Calculated properties

formula & space group & case & theory & result & measured \\
\hline
Ni2O3 & R-3 & - & HSE06 & total magnetic moment per atom 0.00 μB/atom & - \\
CuS8 & P21212, #18 & - & PBE & total magnetic moment per atom 0.00 μB/atom & - \\
FeCr2Se4 & C2/m, #12 & - & r2SCAN+rVV10 & density ρ 5.92 g/cm^3; energy relative to the most stable decomposition products 11 meV atom⁻¹; energy of cohesion 4.01 eV per atom & density 5.71 g/cm³ (monoclinic, NiAs-related, X-ray) \\
NiAs-type CrTe & - & - & PBE & density ρ 6.42 g/cm^3; energy relative to the most stable decomposition products 153 meV atom⁻¹; energy of cohesion 3.28 eV per atom; electronic density of states at the Fermi level N(E_F) 0.45 per eV per atom & - \\
Mn2(SeO3)(SeO4) & R3 & - & r2SCAN+U+rVV10 & density ρ 4.00 g/cm^3 & - \\
CaRuGe & P4/nmm, #129 & - & PBEsol & density ρ 5.86 g/cm^3; electronic density of states at the Fermi level N(E_F) 0.39 per eV per atom & - \\
MnPtF6 & R-3 & - & r2SCAN & enthalpy of formation -2.11 eV per atom & - \\
ZnNH & Pmn21, #31 & - & r2SCAN & density ρ 3.98 g/cm^3; energy relative to the most stable decomposition products 39 meV atom⁻¹ & - \\
rhombohedral CrCl3 & R-3, #148 & u: 7.1, double counting: following, kelvin: 600 & PBEsol+DMFT at 600 K with U = 7.1 eV & smaller of the magnetic-ion shares of the valence and conduction band edge states in DMFT, taken as 0 when no gap exists or a wide band sets it 65 % & - \\
Rb2NiBr6 & Fm-3m, #225 & - & r2SCAN+rVV10 & enthalpy of formation -1.06 eV per atom & - \\
CaMg2F6 & P63/mcm & - & r2SCAN & enthalpy of formation -3.93 eV per atom & - \\
BaP2N4 & Ima2, #46 & - & r2SCAN & bulk elastic modulus 134 GPa & - \\